Computed values

| compound | space group | method | remark | top zone-centre optical mode [1/cm] |
|---|---|---|---|---|
| Li2CdF4 | Cmmm, orthorhombic | r²SCAN | without LO-TO splitting | 507 |
| Mg9Se8I2 | P-3m1, trigonal | r²SCAN | without LO-TO splitting | 370 |
| BaThF6 | P-6m2, hexagonal | r²SCAN | without LO-TO splitting | 497 |
| ordered Hf0.5Ti0.5O2 | I-4m2, tetragonal | r²SCAN | without LO-TO splitting | 683 |
| ThGe2N4 | I-4 | r²SCAN | without LO-TO splitting | 808 |
| WOCl3 | Imm2, orthorhombic | r²SCAN+rVV10 | without LO-TO splitting | 618 |
| Nb2O4(TeO3) | P212121, orthorhombic | r²SCAN+D4 | without LO-TO splitting | 931 |
| NaTlS | P4/nmm, tetragonal | HSE06 | without LO-TO splitting | 201 |